| crystal | system | theory | remark | result |
|---|---|---|---|---|
| TiN(111), with a full layer of O in the places of the next N, and H on one O in three, carrying the product of O-H* + RuCpEt(CO)2 → O-RuEt(CO)2* + CpH | reaction RuEt(CO)2* + H2 → RuH(CO)2* + C2H6, 0.93 nm² cell | r2SCAN+rVV10 | not checked against measurements; the precursor's own reaction is doubtful | energy change of reaction from isolated reactants to adsorbed products 0.84 eV; reaction energy to the fully separated products, referenced to the separated reactants 1.02 eV; byproduct desorption energy, E_des 0.18 eV |
| amorphous SiO₂ surface with an OH density of 4.1 nm⁻² | reaction O-H* + MoCl5 → O-MoCl4* + HCl at a full inhibitor layer of (dimethylamino)dimethyl(octyl)silane (bound by SiMe2(nOct)(NMe2) + H* → SiC10H23* + C2H7N; 2.8 per nm²), 1.45 nm² cell | optB88-vdW//r2SCAN+rVV10 | not checked against measurements; one patch of a glass that a learned potential made; the slab has a lower form | energy change of reaction from isolated reactants to adsorbed products 2.39 eV |
| amorphous HfO2 with 6.7 OH per nm² | reaction C8H11O3Si* + H* → C8H12O3Si at a full inhibitor layer of trimethoxy(phenyl)silane (bound by SiPh(OMe)3 + H* → SiC8H11O2* + CH4O; 2.5 per nm²), 1.19 nm² cell | HSE06-D3(BJ)//r2SCAN+rVV10 | r2SCAN+rVV10 missed its lab check on layers' densities and losses; one patch of a glass that a learned potential made | heat of reaction at the DFT energy level (ΔE), to adsorbed products 0.75 eV; reaction energy including product desorption 2.23 eV; byproduct desorption energy, E_des 1.48 eV |
| clean Ru(0001) surface | reaction Cu(hfac)2 → Cu(hfac)* + hfac* (Cu(hfac)2 = bis(hexafluoroacetylacetonato)copper) at a full inhibitor layer of (dimethylamino)trimethylsilane (bound by SiMe3(NMe2) → SiC5H14N* + ½ H2; 1.9 per nm²), less one molecule per cell,, 1.57 nm² cell | optB88-vdW//r2SCAN+rVV10 | not checked against measurements | energy change of reaction from isolated reactants to adsorbed products -4.21 eV |
| bare W(110) | reaction [C4H9S]* + MoO2Cl2 → Cl* + [C4H9S]MoO2Cl* at a full inhibitor layer of butanethiol (bound by BuSH → C4H9S* + ½ H2; 6.1 per nm²), 1.48 nm² cell | rev-vdW-DF2//r2SCAN+rVV10 | not checked against measurements | energy change of reaction from isolated reactants to adsorbed products -0.67 eV; reaction energy to the fully separated products, referenced to the separated reactants 2.30 eV |